According to PET-OMAD-S (machine-learned potential), a substitutional P impurity at the C site (P_C) (next to 4 Si) in Ge₃Si₁₁C₂ (P1, No. 1) (on 1 of 4 sublattice sites) has a substitution energy of -1.33 eV.